Computed values

* copper vanadium selenide(1 0 0) slab in P4̄3m: r²SCAN+rVV10 ionization energy 4.5 eV
* WOI₂Br(2 0 1̄) slab in C2/m: DFT-r2SCAN ionization energy 5.7 eV